1. Zr6AlGa2N3 [C2/m]: MACE-MPA-0 (machine-learned potential) minimum optical phonon frequency ω_min at the Γ point (imaginary modes negative) 84.06 1/cm
2. rhombohedral InAlSe3 [R3c]: PET-OMAD-S (machine-learned potential) K_0 70 GPa
3. tetragonal ordered In0.4Al0.6As [I-4m2], at 3 GPa: DFT (r2SCAN) mean atomic volume 24.0 Å^3/atom
4. trigonal Al3As2Sb [P3m1], at 1 GPa: DFT-PBEsol calculated minimum direct band gap 0.372 eV
5. tetragonal silver tetraiodomercurate [I-42m]: r2SCAN+D3(BJ) E_form -0.51 eV/atom
6. NiGaO3 [P63/mmc]: HSEsol net spin moment 0.20 μ_B/atom
7. L12 Pt3In: HISS (remark: without LO-TO splitting) highest Γ-point phonon frequency 191 1/cm
8. Cs4BeBi2 [R-3m]: DFT-PBEsol minimum optical phonon frequency ω_min at the Γ point (imaginary modes negative) 20.22 1/cm
9. Cs2Ca2SbAs [P4mm]: AFQMC cohesive energy of the solid 2.781 eV/atom
10. orthorhombic Ir2AuZn4 [Cmmm]: DFT-PBEsol Debye temperature from elastic constants 300.1 K
11. monoclinic Cs2RbKClF3 [Pm]: DFT-PBEsol transverse sound velocity v_t of the polycrystalline aggregate 1.360 km/s, Debye temperature from elastic constants 149.1 K
12. tetragonal Hf2GeN4 [I-42d]: DFT-PBEsol (remark: doubtful: the cell and its end members may not have kept one structure) ΔH_mix relative to Hf3N4 (I-43d) and Ge3N4 (I-43d) 91.79 meV per atom
13. InGa4P5 [R3m]: DFT-PBEsol (remark: doubtful) average electronic part of the relative permittivity 10.89, average κ_L at 300 K 39.37 W m⁻¹ K⁻¹, κ_L perpendicular to c at 300 K 45.77 W m⁻¹ K⁻¹, c-axis component of the lattice thermal conductivity tensor at 300 K 26.58 W m⁻¹ K⁻¹, isotropic average of the lattice thermal conductivity tensor at 300 K in the absence of isotopic disorder 41.74 W m⁻¹ K⁻¹, orientationally averaged refractive index in the long-wavelength limit 3.299
14. Ge2STe3 [Cm]: HSE06+D3(BJ) calculated minimum direct band gap 0.641 eV
15. trigonal V3WAl2C2 [P3m1]: DFT (r2SCAN) (remark: doubtful: the k-mesh, or the interpolation on it, may be too coarse) λ_ep 0.325
16. SrSi2 [P4332]: PET-OMAD-S (machine-learned potential) G_VRH 30.91 GPa, Young's modulus E in the Hill approximation 78.78 GPa, second-order elastic constant C11 83.87 GPa, second-order elastic constant C12 45.30 GPa, second-order elastic constant C44 42.41 GPa, Poisson's ratio ν_H in the Hill approximation 0.274
17. tetragonal strontium thioaluminate [I422], biaxially strained by -1.6% in the (110) plane: GW (G0W0@r2SCAN) calculated E_g 5.70 eV
18. orthorhombic ordered GaP0.8As0.2 [Imm2]: DFT (LDA) (remark: doubtful) conduction-band effective mass 0.32 m0
19. orthorhombic NbNiCu2 [Pmmn]: SevenNet-0 (machine-learned potential) (remark: doubtful: it relaxed to a cell whose proportions differ from the given one's by over 8%) K_0 180 GPa
20. tetragonal PtAu2In [I-4m2]: DFT (r2SCAN) basal-plane resistivity due to electron-phonon scattering at 300 K 13.69 uOhm cm, phonon-limited resistivity along the c axis at 300 K 7.815 uOhm cm, λ_ep 0.415, mean free path of electrons at 300 K 11.18 nm
21. cubic Sc6Al2CN [Fm-3m], +2.4% strain applied along the [111] axis: DFT (r2SCAN) basal-plane resistivity due to electron-phonon scattering at 300 K 22.90 uOhm cm, phonon-limited resistivity along the c axis at 300 K 22.50 uOhm cm, λ_ep 0.106, mean free path of electrons at 300 K 14.12 nm
22. monoclinic MgZn2CdTe4 [Pm]: TASK calculated minimum direct band gap 2.621 eV
23. tetragonal Si4C3Ge [I-42m], uniaxial strain ∥ [110]: +1%, transverse dimensions constant: vdW-DF3-opt2 E_strain 1.291 meV per atom, uniaxial stress (tension positive) 3.429 GPa
24. rhombohedral ordered Sr0.5Ca0.5Br [R-3m], uniaxial strain ∥ [1-100]: +3%, transverse dimensions constant: DFT-PBEsol calculated E_g 0.00 eV